| Compound | Symmetry | System | Method | Remark | Result |
|---|---|---|---|---|---|
| amorphous In-Ga-Zn oxide (In:Ga:Zn = 3:1:2) | - | Zn atom (bonded to 4 O; 3.56 Å from the defect) at an O vacancy with one H 2.8 Å away (charge -1; as H on metal; the missing O was bonded to 1 In, 1 Ga and 2 Zn; the metals nearest to the vacant site are Ga at 1.5 Å, In at 1.8 Å, Zn at 2.7 Å, Zn at 2.9 Å and Zn at 3.0 Å) | HSE06 on r²SCAN geometries | such values missed their lab check; a learned potential made the glass; it may ionize in a larger cell; metals trap two of the electrons, and in HSE06 such forms are almost never as stable as charge +1; the sign means little, as η is near 1 | C_Q (e²qQ/h) of ⁶⁷Zn -27.0 MHz |
| Si | - | complex formed by substitutional S and interstitial H, charge 0, spin 1/2, about C3v symmetry, nucleus: Si with 1 H at 1.52 Å and 3 Si at 2.33 Å, 4.53 Å from the atom with the most spin | PBEsol on HSE06 geometries | the cell is far too small for this state; the isotropic part lacks core polarization | ²⁹Si Fermi contact term -31.9 MHz; b(²⁹Si) (A∥ = a + 2b) -0.32 MHz |
| the aqueous cleavage of the Si-H bond of SiH2(SiH3)-H (a cluster model of silicon) by HF with H3O⁺ | - | 3 further explicit waters, etchant at 1 mol/L, its parts already together, direct path with no adduct | r²SCAN-D4/SMD//B3LYP-D4 | this method missed its lab check; the change with temperature is unreliable | log10 of the Eyring rate constant per bond (s⁻¹) at 80 °C and 1 M preassociated etchant -1.6 |
| monoclinic HfO2 | - | complex formed by a N dopant on an O site and a S dopant on an O site, charge 0, spin 1/2, on the O site with 4 Hf at a mean 2.20 Å and the O site with 3 Hf at a mean 2.08 Å, about C1 symmetry, nucleus: N with 4 Hf at 2.14 to 2.33 Å, part of the defect and with the most spin | HSE06 | this charge is never the stable one | principal component of A(¹⁴N) with the smallest absolute value 11.1 MHz; ¹⁴N principal hyperfine coupling constant (middle by magnitude) 11.4 MHz; ¹⁴N hyperfine A-tensor eigenvalue with the largest absolute value 77.0 MHz; core-polarization correction to the ¹⁴N Fermi-contact hyperfine coupling -22.2 MHz |
| bcc Mo Σ3(111)[1-10] STGB (interstitial O at the boundary) | - | GB coverage: 1 O/(0.17 nm²), loading: tension along the GB normal, T: 0 K, lateral lattice: fixed, bicrystal: 30 sites, min. width: 4.5 Å, GB spacing: 14 Å, strain reference: clean bicrystal length | r2SCAN | not fully relaxed | radius of the largest cavity at a strain of 18%, from its centre to the nearest nucleus 2.6 Å; peak sideways sliding between neighbouring atoms at ε = 18% 1.7 Å |
| decomposition of chemisorbed HI into hydrogen and iodine adatoms on Ir(111) pre-covered with 5.8 iodine atoms per nm² | - | A = 1.03 nm² | harmonic transition-state theory on rev-vdW-DF2 | this method missed its lab check on clean surfaces' barriers | decadic logarithm of the forward rate coefficient in s⁻¹ at 200 °C 11.5; decadic logarithm of the forward rate coefficient in s⁻¹ at 300 °C 11.8; decadic logarithm of the forward rate coefficient in s⁻¹ at 400 °C 12.0; log10 kb (s⁻¹ per site, unit coverages) at 300 °C 4.9 |
| wurtzite GaN | P63mc | Mn on Ga's site next to a vacancy of N, net spin 3 μB at charge +2 and 4 μB at charge +1 | HSE06 | - | mass-weighted atomic displacement between the relaxed +2 and +1 charge states 2.01 amu^½ Å; largest shift in atomic position between the relaxed +2 and +1 charge states 0.17 Å |
| RhSi | Pnma | Re on Rh's site, rich limits set by the pure elements or spontaneous vacancies, ignoring other compounds | r2SCAN | not checked against measurements | solution energy of Re under Rh-rich conditions, relative to bulk Re 1.64 eV; solution energy of Re under Si-rich conditions, relative to bulk Re -0.05 eV |